a-InGaZnO4 obtained at a quenching rate of 270 K ps⁻¹, O atom (neighbours Ga at 1.88 Å (which has 3 O), Zn at 2.05 Å (5 O), Zn at 2.10 Å (4 O), In at 2.17 Å (6 O); 2.9 Å from the defect) at an O vacancy (charge +1; the missing O was bonded to 1 In, 1 Ga and 2 Zn; nearest metals Ga at 1.6 Å, Zn at 2.1 Å, In at 2.3 Å, Zn at 2.7 Å and Ga at 3.4 Å) by r²SCAN (remark: a learned potential made the glass; the structure isn't a minimum in HSE06; this form is never the stable one in HSE06) -> s-orbital spin population in the atom's PAW sphere 0.004 electrons, p contribution to the atom's net spin in its projector augmented-wave (PAW) sphere 0.062 electrons